{"compound": "ordered Hf2.5Zr0.5C2", "space_group": "No. 12", "method": "PBEsol, harmonic", "lowest optical phonon at Γ (negative if imaginary) by PBEsol [cm⁻¹]": 107, "highest phonon at Γ without the LO shift by PBEsol [cm⁻¹]": 636, "lowest phonon among the waves that double the cell (negative if imaginary) by PBEsol [cm⁻¹]": 43, "most imaginary phonon (negative, or 0 if there is none) by PBEsol [cm⁻¹]": 0, "top of the phonon spectrum by PBEsol [cm⁻¹]": 636, "mean phonon frequency by PBEsol [cm⁻¹]": 314}
{"compound": "AlVO3", "space_group": "No. 161", "method": "r2SCAN+rVV10", "volume [Å³ per atom]": 9.2}